Within HSE06 hybrid DFT, orthorhombic NbTaZr₂Ge₂ (Immm, #71) is found to have a DOS within ~0.4 eV of E_F of 0.400 states/eV per atom.

CTi2 (P-3m1) was studied in DFT-LDA, where its DOS within ~0.4 eV of E_F equals 0.855 states/eV per atom.

tetragonal Zn₂WTi₃ (P4/mmm, #123) was studied in optB88-vdW, where its DOS within ~0.4 eV of E_F equals 0.900 states/eV per atom.

stannite ZnCu₂GeSe₄ (I-42m, #121) was studied in DFT-LDA, where its DOS within ~0.4 eV of E_F equals 0.132 states/eV per atom.

Within DFT (PBEsol), hexagonal InAl₂P₃ (P6₃22, #182) is found to have a DOS within ~0.4 eV of E_F of 0.311 states/eV per atom, an ω_max(Γ) of the simulation cell of 332.6 1/cm and a ΔH_mix relative to AlP (P63/mmc) and InP (P63/mmc) of 78.62 meV/atom.

LaEu3Fe4C4 (I4mm) was studied in HSE06 hybrid DFT (remark: doubtful: the cell isn't fully relaxed), where its DOS within ~0.4 eV of E_F equals 0.374 states/eV per atom, its degree of spin polarisation around E_F equals -21.46 % and its largest atomic spin magnetic moment equals 6.958 μ_B.

Zr6PtSb2 (P-62m) was studied in HSE06 hybrid DFT, where its DOS within ~0.4 eV of E_F equals 0.497 states/eV per atom.

tetragonal PdCo₂Sc₃ (P4/mmm, #123) was studied in rVV10, where its DOS within ~0.4 eV of E_F equals 0.525 states/eV per atom, its degree of spin polarisation around E_F equals 17.89 % and its largest atomic spin magnetic moment equals 0.790 μ_B.

Within r2SCAN meta-GGA, orthorhombic Cu₂SrO₃ (Pmmn, #59) (-1% uniaxial strain along [001]) is found to have a DOS within ~0.4 eV of E_F of 0.297 states/eV per atom, a strain-induced change in total energy of 0.440 meV/atom and a uniaxial stress (+ tensile, − compressive) of -1.039 GPa.

Within vdW-DF3-opt2, tetragonal V₄Ta₂ZrHfGe₄ (I4mm, #107) is found to have a DOS within ~0.4 eV of E_F of 0.492 states/eV per atom.

tetragonal ZrGd₃O (P-4m2, #115) (-1.5% uniaxial strain along [001]) was studied in LDA+U, where its DOS within ~0.4 eV of E_F equals 0.927 states/eV per atom and its largest atomic spin magnetic moment equals 6.983 μ_B.

Within r2SCAN+rVV10, magnetite (Fe₃O₄) is found to have a DOS within ~0.4 eV of E_F of 0.467 states/eV per atom and a degree of spin polarisation around E_F of -99.85 %.